Formula  Symmetry  Case  Functional  Remark  Result
hollandite-type KCr4O8  -  -  OFR2  -  density of electronic states g(E) within roughly 0.4 eV on either side of the Fermi level 0.315 states/eV per atom; spin polarisation near the Fermi level 100 %; highest spin magnetic moment among all atomic sites 2.286 Bohr magnetons
Zr4CuP  No. 124  -  r²SCAN+SOC  -  density of electronic states g(E) within roughly 0.4 eV on either side of the Fermi level 0.844 states/eV per atom
TiAl2  I4/mmm  -  PBEsol  -  density of electronic states g(E) within roughly 0.4 eV on either side of the Fermi level 0.635 states/eV per atom
TaVSi2As2  No. 99  neutral vacancy on the silicon sublattice, 24 atoms per supercell  MS-PBEl  -  density of electronic states g(E) within roughly 0.4 eV on either side of the Fermi level 0.376 states/eV per atom
TiNbNi2Si4  No. 99  neutral vacancy on the silicon sublattice (site 2 of 3), 32 atoms per supercell  HSE06  -  density of electronic states g(E) within roughly 0.4 eV on either side of the Fermi level 0.463 states/eV per atom
cubic ZrC  -  manganese substituting for zirconium, 1 out of 16  OFR2  -  density of electronic states g(E) within roughly 0.4 eV on either side of the Fermi level 0.156 states/eV per atom; spin polarisation near the Fermi level 0.77 %; net spin magnetic moment per cell 2.853 Bohr magnetons; highest spin magnetic moment among all atomic sites 2.732 Bohr magnetons
CaCu2Zn3  No. 191  -  MS-B86bl  -  density of electronic states g(E) within roughly 0.4 eV on either side of the Fermi level 0.422 states/eV per atom
TaIrSi  No. 62  -  optB86b-vdW  -  density of electronic states g(E) within roughly 0.4 eV on either side of the Fermi level 0.317 states/eV per atom
TiNi3Al6  No. 38  -  AM05  -  density of electronic states g(E) within roughly 0.4 eV on either side of the Fermi level 0.504 states/eV per atom
AuCr4GaS8  No. 216  cadmium substituting for gold, 1 out of 4  PBEsol  not the ground state  density of electronic states g(E) within roughly 0.4 eV on either side of the Fermi level 0.123 states/eV per atom; net spin magnetic moment per cell 47 Bohr magnetons; highest spin magnetic moment among all atomic sites 2.708 Bohr magnetons
Ba2Au4AgSi3  P-4m2  neutral Ag-on-Au antisite (site 2 of 3), 30-atom cell  PBEsol  -  density of electronic states g(E) within roughly 0.4 eV on either side of the Fermi level 0.409 states/eV per atom
YMnNi4  No. 216  zirconium substituting for yttrium, 1 out of 4  HSE06  -  density of electronic states g(E) within roughly 0.4 eV on either side of the Fermi level 0.451 states/eV per atom; spin polarisation near the Fermi level -29.88 %; net spin magnetic moment per cell 23.95 Bohr magnetons; highest spin magnetic moment among all atomic sites 4.394 Bohr magnetons
Ti2Ir3Rh3  P-6m2  neutral Rh vacancy, 24-atom cell  r²SCAN  -  density of electronic states g(E) within roughly 0.4 eV on either side of the Fermi level 0.791 states/eV per atom
Mn6Co6WGe5  No. 8  near configuration  BEEF-vdW  -  density of electronic states g(E) within roughly 0.4 eV on either side of the Fermi level 0.864 states/eV per atom; spin polarisation near the Fermi level -8.37 %; net spin magnetic moment per cell 27.57 Bohr magnetons; highest spin magnetic moment among all atomic sites 2.772 Bohr magnetons
Ba3Pt7Sn2  C2/m  neutral Sn vacancy, 36-atom cell  PBEsol  -  density of electronic states g(E) within roughly 0.4 eV on either side of the Fermi level 0.447 states/eV per atom
Mn2CrGeS6  No. 146  neutral lithium interstitial, 30 atoms per supercell  MS-B86bl  -  density of electronic states g(E) within roughly 0.4 eV on either side of the Fermi level 0.291 states/eV per atom; spin polarisation near the Fermi level 60.79 %; net spin magnetic moment per cell 31.51 Bohr magnetons; highest spin magnetic moment among all atomic sites 4.018 Bohr magnetons
TiIrRhIn  I-4m2  Sn substituting for In, 1 in 8  r²SCAN+SOC  -  density of electronic states g(E) within roughly 0.4 eV on either side of the Fermi level 0.345 states/eV per atom
FeCu4S4  I-42m  neutral Cu-on-S antisite, 36-atom cell  r²SCAN  -  density of electronic states g(E) within roughly 0.4 eV on either side of the Fermi level 0.316 states/eV per atom; spin polarisation near the Fermi level 53.86 %; net spin magnetic moment per cell 17 Bohr magnetons; highest spin magnetic moment among all atomic sites 3.297 Bohr magnetons
YPt6Ga  No. 123  zinc substituting for gallium, 1 out of 4  HSE06  -  density of electronic states g(E) within roughly 0.4 eV on either side of the Fermi level 0.509 states/eV per atom
La2IrNi4Sb3  No. 115  -  HSE06  -  density of electronic states g(E) within roughly 0.4 eV on either side of the Fermi level 0.611 states/eV per atom
TaMo4CN4  No. 156  neutral tantalum antisite on the molybdenum site (site 1 of 4), 40 atoms per supercell  r²SCAN+D3(BJ)  -  density of electronic states g(E) within roughly 0.4 eV on either side of the Fermi level 0.368 states/eV per atom
Hf2PdNi3Al2  No. 156  neutral nickel antisite on the aluminum site (next to 6 Ni), 32 atoms per supercell  HSE06  -  density of electronic states g(E) within roughly 0.4 eV on either side of the Fermi level 0.437 states/eV per atom
delafossite PdCoO2  -  rhodium substituting for palladium, 14.3% Rh-doped  N12  -  density of electronic states g(E) within roughly 0.4 eV on either side of the Fermi level 0.304 states/eV per atom
Ba2Au4Sn3Sb  No. 21  potassium substituting for barium, 1 out of 6  PBEsol  -  density of electronic states g(E) within roughly 0.4 eV on either side of the Fermi level 0.460 states/eV per atom
HfTi4Se8Te2  No. 164  zirconium substituting for titanium (site 1 of 2), 1 out of 12  r²SCAN+rVV10  -  density of electronic states g(E) within roughly 0.4 eV on either side of the Fermi level 0.358 states/eV per atom
Mg2Pt2ZnIn  No. 115  -  PBEsol+SOC  doubtful  density of electronic states g(E) within roughly 0.4 eV on either side of the Fermi level 0.397 states/eV per atom
TaVGe  No. 189  -  PBEsol  -  density of electronic states g(E) within roughly 0.4 eV on either side of the Fermi level 0.755 states/eV per atom; spin polarisation near the Fermi level -14.79 %; highest spin magnetic moment among all atomic sites 0.889 Bohr magnetons
infinite-layer SrCuO2  No. 123  calcium substituting for strontium, 1 out of 8  r²SCAN+D4+SOC  -  density of electronic states g(E) within roughly 0.4 eV on either side of the Fermi level 0.179 states/eV per atom
Nb2PtGa3  No. 194  -  r²SCAN+rVV10  -  density of electronic states g(E) within roughly 0.4 eV on either side of the Fermi level 0.346 states/eV per atom
Ti4C2SnPb  No. 10  -  HSE12s  -  density of electronic states g(E) within roughly 0.4 eV on either side of the Fermi level 0.482 states/eV per atom; Hill shear modulus 67.84 GPa; VRH-averaged elastic modulus E 175.4 GPa; highest Γ-point phonon frequency of the simulation cell 640.1 cm⁻¹; mixing energy relative to Ti2CSn and Ti2CPb in the R-3m structure 3.908 meV atom⁻¹; isotropic Poisson ratio (VRH) 0.293
Ta4InPbC2  No. 38  -  PBEsol  -  density of electronic states g(E) within roughly 0.4 eV on either side of the Fermi level 0.442 states/eV per atom
TiRhPtAu  No. 119  -  rMS-RPBEl  -  density of electronic states g(E) within roughly 0.4 eV on either side of the Fermi level 0.576 states/eV per atom